Calculated properties

Task: estimate the DFT (PBEsol) result for K2P2SSe2Te (P1) (remark: doubtful: the cell and its end members may not have kept one structure).
Answer: KSePS–KSePTe mixing energy (Cc endmembers as reference) 11.98 meV atom⁻¹